First-principles data

compound, system, functional, remark, "solute binding energy at the most stable site relative to a substitutional site in bulk W, negative if bound [eV]"
silicon at the Σ19 (116)[1-10] symmetric tilt boundary of body-centered cubic W, one solute atom per 0.62 nm², RPBE, the same calculation in r2SCAN missed its lab check, -2.05